Computed values

InGaZnO4 (amorphous, quench rate = 270 K/ps), O atom (bonded to 2 In and 2 Ga; 3.61 Å from the defect) at an O vacancy holding one H (charge +1; as H on metal; the missing O was bonded to 1 In and 2 Zn; nearest metals Zn at 1.8 Å, In at 2.2 Å, Zn at 2.3 Å, In at 2.8 Å and Ga at 3.1 Å) / HSE06 on r2SCAN geometries (remark: such values missed their lab check; a learned potential made the glass; includes a lasting rearrangement of the glass) / quadrupole coupling C_Q of ¹⁷O: 1.81 MHz
amorphous multicomponent oxide with In, Ga and Zn cations in a mole ratio of 3:1:2, O atom (bonded to 4 In at 2.17 to 2.33 Å), defect-free, quenched sample 6 / DFT (r2SCAN) (remark: such values missed their lab check; a learned potential made the glass) / quadrupole coupling C_Q of ¹⁷O: 4.22 MHz / field-gradient asymmetry η: 0.36
amorphous multicomponent oxide with In, Ga and Zn cations in a mole ratio of 10:1:1, O atom (bonded to 3 In and 1 Ga at 1.97 to 2.20 Å), defect-free, quenched sample 3 / HSE06 on r2SCAN geometries (remark: such values missed their lab check; a learned potential made the glass; the sign means little, as η is near 1) / quadrupole coupling C_Q of ¹⁷O: 1.60 MHz
amorphous multicomponent oxide with In, Ga and Zn cations in a mole ratio of 2:1:1, O atom (bonded to 1 In, 1 Ga and 1 Zn; 2.77 Å from the defect) at an O vacancy holding two H (charge 0; as two H on metals; the missing O was bonded to 1 In, 1 Ga and 1 Zn; nearest metals Zn at 1.5 Å, Ga at 2.0 Å, In at 2.2 Å, Ga at 2.8 Å and Zn at 3.7 Å) / DFT (r2SCAN) (remark: such values missed their lab check; a learned potential made the glass) / quadrupole coupling C_Q of ¹⁷O: 3.83 MHz / field-gradient asymmetry η: 0.46
amorphous multicomponent oxide with In, Ga and Zn cations in a mole ratio of 4:1:1, O atom (bonded to 3 In and 1 Zn; 2.89 Å from the defect) at interstitial H (charge -1; as H on metal; nearest metals Zn at 1.7 Å, In at 2.3 Å, In at 2.4 Å, In at 2.5 Å and In at 3.0 Å) / HSE06 on r2SCAN geometries (remark: such values missed their lab check; a learned potential made the glass; usually not the lowest form at this charge; includes a lasting rearrangement of the glass) / quadrupole coupling C_Q of ¹⁷O: 2.71 MHz
amorphous In-Ga-Zn oxide (In:Ga:Zn = 1:1:2), O atom (bonded to 1 Ga and 3 Zn at 1.97 to 2.05 Å), defect-free, quenched sample 5 / r2SCAN with semicore states (remark: such values missed their lab check; a learned potential made the glass) / quadrupole coupling C_Q of ¹⁷O: -3.08 MHz
a-InZnO (In:Zn = 5:1), O atom (bonded to 4 In; 3.28 Å from the defect) at an O vacancy (charge 0; the missing O was bonded to 1 In and 2 Zn; nearest metals In at 1.7 Å, Zn at 1.7 Å, Zn at 2.6 Å, In at 3.5 Å and In at 3.6 Å) / DFT (r2SCAN) (remark: such values missed their lab check; a learned potential made the glass) / quadrupole coupling C_Q of ¹⁷O: -2.34 MHz / field-gradient asymmetry η: 0.70
amorphous multicomponent oxide with In, Ga and Zn cations in a mole ratio of 2:2:1, O atom (bonded to 2 In and 2 Ga at 1.99 to 2.31 Å), defect-free, quenched sample 5 / HSE06 on r2SCAN geometries (remark: such values missed their lab check; a learned potential made the glass) / quadrupole coupling C_Q of ¹⁷O: 2.06 MHz
amorphous In-Ga-Zn oxide (In:Ga:Zn = 4:2:3), O atom (bonded to 1 In, 1 Ga and 1 Zn at 1.83 to 2.19 Å), defect-free, quenched sample 5 / HSE06 on r2SCAN geometries (remark: such values missed their lab check; a learned potential made the glass) / quadrupole coupling C_Q of ¹⁷O: 4.91 MHz
amorphous Ga-Zn oxide (Ga:Zn = 5:1), O atom (bonded to 3 Ga at 1.83 to 1.91 Å), defect-free, quenched sample 2 / r2SCAN with semicore states (remark: such values missed their lab check; a learned potential made the glass) / quadrupole coupling C_Q of ¹⁷O: 5.80 MHz
amorphous In-Zn oxide (In:Zn = 1:3), O atom (bonded to 2 In and 2 Zn; 3.69 Å from the defect) at interstitial H (charge +1; as a hydroxyl; nearest metals Zn at 2.4 Å, Zn at 2.4 Å, Zn at 2.5 Å, Zn at 2.9 Å and Zn at 2.9 Å) / LAK on r2SCAN geometries (remark: such values missed their lab check; a learned potential made the glass) / quadrupole coupling C_Q of ¹⁷O: 2.41 MHz